DFT results

reaction of H<sub>2</sub>PO<sub>4</sub>⁻ with the cyclic Si(OH)<sub>2</sub>O(SiH<sub>2</sub>O)<sub>2</sub> cluster in water (strained SiO<sub>2</sub> model, breaking the Si–O bond of Si(OH)<sub>2</sub>-O), plus 3 explicit H2O, etchant conc. 1 M, proceeding associatively
functional: r2SCAN-D4/SMD//B3LYP-D4
remark: this method missed its lab check
Gibbs free energy barrier at 25 °C (largest rise from the reactants or any preceding minimum): 50.3 kJ/mol
log10(k<sub>Eyring</sub>/s⁻¹) per bond at 25 °C with 1 mol/L etchant: 4.0

C1 Si1 in F-43m, Cu_Si at the Si core of the 90° Shockley partial dislocation, Burgers vector 1/6⟨112⟩, line along ⟨110⟩, glide plane (111), core structure: glide set, with the double-period reconstruction, one defect per 12.3 Å of line
functional: r2SCAN
distance between Cu and its closest neighboring atom at the core, charge 0: 1.91 angstrom
Löwdin charge on Cu at the dislocation core in charge state 0: 0.97 e
Hirshfeld-projected atomic moment of copper at the dislocation core for defect charge 0: 0.27 μB
distance r from the core center, most stable site, charge state 0: 0.7 angstrom
excess Voronoi cell volume in the defect-free core at its preferred segregation site (charge state 0): 11.7 %